BTe (space group R-3m, #166) was studied in r²SCAN+rVV10, where its energy spacing of the two uppermost valence bands equals 0.19 eV.

KAgBaCl4 (space group P21/m) was studied in r²SCAN+rVV10, where its energy spacing of the two uppermost valence bands equals 0.00 eV.

Within r²SCAN shifted to the HSE06 gap, Li2Na4O5Sn (space group I4mm, #107) is found to have a no(589 nm) of 1.75 and a real part of the refractive index for E ∥ c at 589 nm of 1.72.

Within DFT-r2SCAN, CoRu3 (space group Pmmn) is found to have an average atomic basin volume of cobalt from Bader analysis of 10.1 Å³ and an average atomic basin volume of ruthenium from Bader analysis of 13.7 Å³.

AsO6PdSr (space group P312, #149) was studied in DFT-r2SCAN, where its nearest-neighbour As–O distance equals 1.83 Å, its nearest-neighbour Pd–O distance equals 1.97 Å and its nearest-neighbour Sr–O distance equals 2.52 Å.

CuGaU (space group P63/mmc, #194) was studied in DFT-r2SCAN, where its volumetric mass density equals 11.7 g/cm^3.

Within DFT-r2SCAN, ordered Mg2.5Zn0.5Rh2 (space group P4/mmm, #123) is found to have an electric field gradient Vzz at Zn of -3.79 ×10²¹ V/m², an asymmetry parameter of the electric field gradient at Zn of 0.00, a magnitude of the Zn quadrupole coupling constant of 11.2 MHz and a highest pure quadrupole resonance frequency of zinc of 3.35 MHz.

Within r²SCAN+rVV10, CsLiZnPo2 (space group I-4m2) is found to have an energy spacing of the two uppermost valence bands of 0.00 eV.

Within r²SCAN+U+rVV10, Rb2NaNiBr6 (space group R-3m) is found to have a free-carrier plasma frequency of 1.26 eV, an rms Fermi velocity ⟨v_F²⟩^(1/2) of 1.89 ×10⁵ m/s, a figure of merit ρ0λ of 67.4 ×10⁻¹⁶ Ω m², a lowest Drude plasma frequency of 0.43 eV, a Drude plasma energy (maximum over directions) of 1.51 eV and a ρ × λ (best axis) of 49.2 ×10⁻¹⁶ Ω m².

Within DFT-r2SCAN, Ag5Ca2Ga2 (space group P4/mmm, #123) is found to have a Fermi-level DOS projected onto Ca 3d orbitals (per eV per Ca atom) of 0.43, a Fermi-level DOS projected onto Ag 4d orbitals (per eV per Ag atom) of 0.054, a Fermi-level DOS projected onto Ga 4s orbitals (per eV per Ga atom) of 0.096 and a Fermi-level DOS projected onto Ga 4p orbitals (per eV per Ga atom) of 0.67.

C2InO6Tl (space group C2/c, #15) was studied in DFT-r2SCAN, where its average electron effective mass equals 1.80 m0.

C20H14Co (space group P-1, #2) was studied in r²SCAN+rVV10, where its electric field gradient Vzz at Co equals -13.0 ×10²¹ V/m², its asymmetry parameter of the electric field gradient at Co equals 0.67, its magnitude of the Co quadrupole coupling constant equals 132 MHz and its highest pure quadrupole resonance frequency of cobalt equals 27.0 MHz.

Within r²SCAN+rVV10, C15H15N3O3S (space group P-1, #2) is found to have an electron occupation of the 2p subshell per nitrogen atom of 4.0, a centre of gravity of the occupied N 2p states with respect to the top of the valence band of -4.49 eV, an electron occupation of the 3p subshell per sulfur atom of 1.9 and a centre of gravity of the occupied S 3p states with respect to the top of the valence band of -7.15 eV.

CeEu2TaO6 (space group P21/c) was studied in DFT-HSE06, where its calculated smallest valence-to-conduction band separation at the same k-point equals 2.15 eV.

Within r²SCAN shifted to the HSE06 gap, BaO5Ru (space group R-3c, #167) is found to have a static refractive index n(0) of 2.45, an electronic dielectric constant of 5.99, a real refractive index (589 nm) of 3.00, an optical anisotropy Δn in the long-wavelength limit of 0.253, a birefringence Δn at 589 nm of 0.538 and a direct absorption onset at α = 1 μm⁻¹ of 2.20 eV.

Within DFT-r2SCAN, LaMg3Pt2 (space group Immm, #71) is found to have an imaginary part of the dielectric constant due to interband transitions at 3 eV of 9.1 and an imaginary part of the dielectric constant due to interband transitions at 5 eV of 5.5.

As3Ca2GePt4 (space group P-4m2, #115) was studied in DFT-r2SCAN, where its free-carrier plasma frequency equals 4.20 eV, its rms Fermi velocity ⟨v_F²⟩^(1/2) equals 4.68 ×10⁵ m/s, its figure of merit ρ0λ equals 14.4 ×10⁻¹⁶ Ω m², its lowest Drude plasma frequency equals 3.57 eV, its Drude plasma energy (maximum over directions) equals 4.48 eV and its ρ × λ (best axis) equals 12.8 ×10⁻¹⁶ Ω m².

Within DFT-r2SCAN, CaN4Nb2Ni (space group Cmcm, #63) is found to have a cell volume per atom of 11 Å3/atom.

LaPdPt4 (space group P-6m2, #187) was studied in DFT-r2SCAN, where its Re(ε) at 633 nm equals -7.6 and its imaginary relative permittivity (2nk) at 633 nm equals 26.

C2H5FeN2O3S (space group C2/c, #15) was studied in r²SCAN+rVV10, where its ΔE to next VB (same spin) equals 0.00 eV.

BaNa4Se6Si2 (space group C2, #5) was studied in r²SCAN+rVV10, where its C11 equals 49.8 GPa, its C12 equals 16.1 GPa, its C13 equals 17.5 GPa, its C22 equals 50.0 GPa, its C23 equals 15.0 GPa and its C33 equals 51.7 GPa.

Within r²SCAN+rVV10, BaIrSb2 (space group R-3m, #166) is found to have a Re(ε) at 633 nm of 8.4 and an imaginary relative permittivity (2nk) at 633 nm of 8.8.

Within r²SCAN+rVV10, C13H8Br2O (space group Ccc2, #37) is found to have an energy spacing of the two uppermost valence bands of 0.00 eV.

Within r²SCAN+rVV10, GaLa3Sb (space group P21/m, #11) is found to have a Fermi-level density of states of 0.45 per eV per atom.